Calculated properties

compound	system	theory	remark	magnetic moment within the H2O's atomic spheres (at 140.8 fs) [μB]	magnetic moment within the H2O's atomic spheres (at 169.3 fs) [μB]	magnetic moment within the H2O's atomic spheres (at 197.8 fs) [μB]
initially bare amorphous InGaZnO4, then modified (added HCl: 6.0 per nm²)	recoil ejection of H2O from the surface, kick along the outward normal to the group H2O as a whole, which has 1 O-Ga bond to the surface and whose O lies 1.87 Å below the highest atom, 1.16 nm² cell at 0 K, one trajectory after a recoil of 2.936 eV	r²SCAN molecular dynamics	may be off, as the trajectory didn't conserve energy well; a learned potential made the glass	0.00	0.00	0.00